SnHfMg2N4 (P2/m) by r2SCAN meta-GGA -> elastic constant C11 398 GPa, elastic constant C12 102 GPa, elastic constant C13 67.9 GPa, elastic constant C22 444 GPa, elastic constant C23 58.3 GPa, elastic constant C33 375 GPa
PtIr2W (Ama2) by r2SCAN meta-GGA -> elastic constant C11 584 GPa, elastic constant C12 234 GPa, elastic constant C13 258 GPa, elastic constant C22 593 GPa, elastic constant C23 224 GPa, elastic constant C33 559 GPa
Mn2Nb6Ti (C2/m) by r2SCAN meta-GGA -> elastic constant C46 1.2 GPa
La5C2Cl9 (P-1) by r2SCAN meta-GGA -> elastic constant C45 0.5 GPa, elastic constant C46 0.4 GPa, elastic constant C56 0.2 GPa